compound	space group	system	functional	result
tetragonal LaC2	No. 139	(110) face, 8.4 Å thick film	GGA-PBE	mean nearest-neighbour (NN) spacing 1.746 Å; distance between the top and bottom atomic planes of the slab 5.684 Å; minimum interatomic distance 1.286 Å
gamma-LiAlO2	-	(001) face, 6.3 Å thick film	GGA-PBEsol	CBM depth below vacuum 2.53 eV